Calculated properties

compound & space group & system & method & surface energy [J m⁻²] \\
\hline
AuBiMg2Pd4 & R-3m & (11-20)-oriented surface, film thickness 11.3 Å & DFT-r2SCAN & 0.94 \\